Computed values

compound & symmetry & functional & shear modulus μ [GPa] & elastic modulus (E) [GPa] \\
\hline
Pb16PtZr12Ti3O48 & P1 & r2SCAN meta-GGA & 56 & 138 \\
Sr2AlO3F & P4/nmm & r2SCAN meta-GGA & 67 & 168 \\
V2FeGe & Ama2 & r2SCAN meta-GGA & 101 & 254 \\
Ni3Pt4 & R3 & r2SCAN meta-GGA & 67 & 182 \\
BiMnO3 & C2/c & r2SCAN+U & 58 & 148 \\
Hf3Te & I-4 & r2SCAN meta-GGA & 44 & 118 \\
Ca2GeO4 & Fd-3m & r2SCAN meta-GGA & 71 & 183 \\
NiAs-type palladium antimonide & - & r2SCAN+rVV10 & 35 & 95 \\